Simulation summary

Q: What does mTASK give for B2 CoFe?
A: The net spin moment is 2.46 Bohr magnetons per atom.
Experimentally, it has a saturation moment per atom of 2.5 μB (0 K).